Q: What does LAK on r2SCAN geometries give for Si-doped SnO₂ (P42/mnm, 4.17% of Sn sites substituted, 1.1×10²¹ cm⁻³) (neutral dopants in a periodic supercell, undoped r2SCAN lattice parameters, without SOC) (remark: not checked against measurements)?
A: The host-core-aligned shift of the valence band maximum (VBM) with doping is 0.162 eV, the spectral weight retained by the valence band edge is 84 %, the projection of the VBM state onto Si is 0.0 %, the host-core-aligned shift of the conduction band minimum (CBM) with doping is -0.057 eV, the band-unfolding weight of the CBM state is 99 % and the proportion of the CBM wavefunction residing on Si is 1.4 %.

Q: What does r2SCAN on r2SCAN+rVV10 geometries give for 2H-MoSe₂ (P63/mmc) with a substitutional Re_Mo density of 3.2×10²⁰ cm⁻³ (2% of the Mo sublattice) (neutral dopants periodically arranged in the layered bulk, cell fixed to the undoped r2SCAN+rVV10 one, spin-orbit interaction omitted) (remark: not checked against measurements)?
A: The host-core-aligned shift of the valence band maximum (VBM) with doping is -0.018 eV, the spectral weight retained by the valence band edge is 99 %, the projection of the VBM state onto Re is 1.0 %, the host-core-aligned shift of the conduction band minimum (CBM) with doping is -0.031 eV, the band-unfolding weight of the CBM state is 95 % and the proportion of the CBM wavefunction residing on Re is 6.6 %.

Task: estimate the LAK on r2SCAN geometries result for Si (Fd-3m) with Sn on 1.56% of the Si sites (7.7×10²⁰ cm⁻³) (periodic array of neutral dopants, at the undoped r2SCAN lattice, no spin-orbit coupling) (remark: not checked against measurements).
Answer: host-core-aligned shift of the valence band maximum (VBM) with doping 0.045 eV, spectral weight retained by the valence band edge 97 %, projection of the VBM state onto Sn 5.0 %, host-core-aligned shift of the conduction band minimum (CBM) with doping 0.000 eV, band-unfolding weight of the CBM state 99 % and proportion of the CBM wavefunction residing on Sn 2.1 %

Task: estimate the DFT-r2SCAN result for SiGe (F-43m) with Sn on 1.56% of the Ge sites (3.7×10²⁰ cm⁻³) (ordered alloy, periodic array of neutral dopants, at the undoped r2SCAN lattice, no spin-orbit coupling) (remark: not checked against measurements).
Answer: host-core-aligned shift of the valence band maximum (VBM) with doping 0.013 eV, spectral weight retained by the valence band edge 99 %, projection of the VBM state onto Sn 1.7 %, host-core-aligned shift of the conduction band minimum (CBM) with doping 0.001 eV, band-unfolding weight of the CBM state 99 % and proportion of the CBM wavefunction residing on Sn 0.8 %

Task: estimate the TASK on r2SCAN geometries result for Zn-site-doped InGaZnO₄ (R3m, Sb/(Sb + Zn) = 6.25 at.%, N_Sb = 7.7×10²⁰ cm⁻³) (layered Ga/Zn ordering, periodically repeated neutral impurities of C_s symmetry, r2SCAN lattice of the pure host crystal, spin-orbit coupling not included) (remark: not checked against measurements).
Answer: host-core-aligned shift of the valence band maximum (VBM) with doping -0.068 eV, spectral weight retained by the valence band edge 86 %, projection of the VBM state onto Sb 0.1 %, host-core-aligned shift of the conduction band minimum (CBM) with doping 0.207 eV, band-unfolding weight of the CBM state 79 % and proportion of the CBM wavefunction residing on Sb 6.1 %

Q: What does TASK on r2SCAN geometries give for 4H-SiC (P63mc) with Te on 2.78% of the Si sites (1.3×10²¹ cm⁻³) (periodic array of neutral dopants, site beside 4 C (quasi-cubic), at the undoped r2SCAN lattice, site symmetry m, no spin-orbit coupling) (remark: not checked against measurements; another form is close in energy, and other methods may prefer it)?
A: The host-core-aligned shift of the valence band maximum (VBM) with doping is -0.049 eV, the spectral weight retained by the valence band edge is 97 % and the projection of the VBM state onto Te is 0.8 %.

Task: estimate the TASK on r2SCAN geometries result for InP (F-43m) with 6.25% of the P atoms replaced by O (1.2×10²¹ cm⁻³) (without spin-orbit coupling, r2SCAN+rVV10 cell size and shape kept as before doping, periodically spaced neutral dopants) (remark: not checked against measurements; its carriers are neither clearly free nor bound).
Answer: host-core-aligned shift of the valence band maximum (VBM) with doping -0.129 eV, spectral weight retained by the valence band edge 88 % and projection of the VBM state onto O 1.7 %

Q: What does DFT-r2SCAN give for heavily antimony-doped germanium (Fd-3m, 3.12% of sites substituted, 1.4×10²¹ cm⁻³) (neutral dopants on a regular lattice, r2SCAN cell of the dopant-free crystal, SOC off, L valley used for the CBM) (remark: not checked against measurements)?
A: The host-core-aligned shift of the valence band maximum (VBM) with doping is -0.095 eV, the spectral weight retained by the valence band edge is 99 %, the projection of the VBM state onto Sb is 4.5 %, the host-core-aligned shift of the conduction band minimum (CBM) with doping is -0.087 eV, the band-unfolding weight of the CBM state is 99 % and the proportion of the CBM wavefunction residing on Sb is 4.3 %.

Task: estimate the TASK on r2SCAN geometries result for the P-4m2 phase of Si₃Ge with tin substituted for 3.12% of its germanium atoms (3.8×10²⁰ dopants per cm³) (ordered alloy, neutral dopants in a periodic supercell, undoped r2SCAN lattice parameters, without SOC) (remark: not checked against measurements).
Answer: host-core-aligned shift of the valence band maximum (VBM) with doping 0.017 eV, spectral weight retained by the valence band edge 99 %, projection of the VBM state onto Sn 2.1 %, host-core-aligned shift of the conduction band minimum (CBM) with doping -0.006 eV, band-unfolding weight of the CBM state 100 % and proportion of the CBM wavefunction residing on Sn 1.4 %

Task: estimate the LAK on r2SCAN geometries result for the β polymorph of Ga₂O₃ (C2/m) with 9.5×10²⁰ molybdenum atoms per cm³ in place of 2.5% of its gallium atoms (ordered neutral dopants, site CN = 6 (O neighbors), undoped-host lattice (r2SCAN), w/o SOC) (remark: not checked against measurements).
Answer: host-core-aligned shift of the valence band maximum (VBM) with doping -0.019 eV, spectral weight retained by the valence band edge 99 %, projection of the VBM state onto Mo 0.1 %, minority-minus-majority spin splitting of the valence band maximum (VBM) 0.013 eV, host-core-aligned shift of the conduction band minimum (CBM) with doping 0.082 eV and band-unfolding weight of the CBM state 97 %

Q: What does LAK on r2SCAN+rVV10 geometries give for 2H-MoSe2 (P63/mmc) with Br on 6.25% of the Se sites (2.0×10²¹ cm⁻³) (bulk layered crystal, periodic array of neutral dopants, at the undoped r2SCAN+rVV10 lattice, no spin-orbit coupling) (remark: not checked against measurements; its carriers are neither clearly free nor bound)?
A: The host-core-aligned shift of the valence band maximum (VBM) with doping is -0.067 eV, the spectral weight retained by the valence band edge is 96 %, the projection of the VBM state onto Br is 0.4 % and the minority-minus-majority spin splitting of the valence band maximum (VBM) is 0.101 eV.

Task: estimate the TASK on r2SCAN geometries result for Be-doped InAs (F-43m, 2.8×10²⁰ cm⁻³, 1.56% of In sites substituted) (without spin-orbit coupling, r2SCAN+rVV10 cell size and shape kept as before doping, periodically spaced neutral dopants) (remark: not checked against measurements).
Answer: host-core-aligned shift of the valence band maximum (VBM) with doping 0.019 eV, spectral weight retained by the valence band edge 99 %, projection of the VBM state onto Be 0.2 %, host-core-aligned shift of the conduction band minimum (CBM) with doping 0.034 eV, band-unfolding weight of the CBM state 100 % and proportion of the CBM wavefunction residing on Be 0.5 %

Task: estimate the LAK on r2SCAN+rVV10 geometries result for 2H-MoSe₂ (P63/mmc) with a substitutional Nb_Mo density of 6.7×10²⁰ cm⁻³ (4.17% of the Mo sublattice) (neutral dopants periodically arranged in the layered bulk, cell fixed to the undoped r2SCAN+rVV10 one, spin-orbit interaction omitted) (remark: not checked against measurements).
Answer: host-core-aligned shift of the valence band maximum (VBM) with doping 0.072 eV, spectral weight retained by the valence band edge 96 %, projection of the VBM state onto Nb 3.1 %, host-core-aligned shift of the conduction band minimum (CBM) with doping 0.035 eV, band-unfolding weight of the CBM state 98 % and proportion of the CBM wavefunction residing on Nb 0.5 %

Task: estimate the LAK on r2SCAN geometries result for B-doped SiGe (F-43m, 2.2×10²⁰ cm⁻³, 0.926% of Ge sites substituted) (ordered alloy, neutral dopants in a periodic supercell, undoped r2SCAN lattice parameters, without SOC) (remark: not checked against measurements).
Answer: host-core-aligned shift of the valence band maximum (VBM) with doping 0.024 eV, spectral weight retained by the valence band edge 100 %, projection of the VBM state onto B 0.6 %, host-core-aligned shift of the conduction band minimum (CBM) with doping 0.015 eV, band-unfolding weight of the CBM state 100 % and proportion of the CBM wavefunction residing on B 0.1 %

Q: What does LAK on r2SCAN+rVV10 geometries give for 2H-WSe₂ (P63/mmc) with a substitutional Ta_W density of 5.0×10²⁰ cm⁻³ (3.12% of the W sublattice) (neutral dopants periodically arranged in the layered bulk, cell fixed to the undoped r2SCAN+rVV10 one, spin-orbit interaction omitted) (remark: not checked against measurements)?
A: The host-core-aligned shift of the valence band maximum (VBM) with doping is 0.062 eV, the spectral weight retained by the valence band edge is 97 %, the projection of the VBM state onto Ta is 3.1 %, the host-core-aligned shift of the conduction band minimum (CBM) with doping is 0.027 eV, the band-unfolding weight of the CBM state is 98 % and the proportion of the CBM wavefunction residing on Ta is 0.7 %.

Q: What does DFT-r2SCAN give for InP (F-43m) with Si on 3.7% of the P sites (7.3×10²⁰ cm⁻³) (periodic array of neutral dopants, at the undoped r2SCAN+rVV10 lattice, no spin-orbit coupling) (remark: not checked against measurements)?
A: The host-core-aligned shift of the valence band maximum (VBM) with doping is 0.194 eV, the spectral weight retained by the valence band edge is 81 %, the projection of the VBM state onto Si is 8.7 %, the host-core-aligned shift of the conduction band minimum (CBM) with doping is 0.084 eV, the band-unfolding weight of the CBM state is 96 % and the proportion of the CBM wavefunction residing on Si is 0.7 %.